{"compound": "Nb2O5 with an amorphous structure", "system": "reaction Nb-O + H2S → Nb-SH + H-O of one molecule with one Nb-O bond, prior to gas exposure, at one typical 1.86 Å bond between the Nb to be attacked (bound to 6 O) and the leaving O (bound to 2 Nb, bond angle 145°)", "method": "r2SCAN+rVV10", "remark": "a learned potential made the glass", "partial charge of the attacked niobium from Bader analysis [e]": 2.87, "Bader charge of the leaving oxygen [e]": -1.12}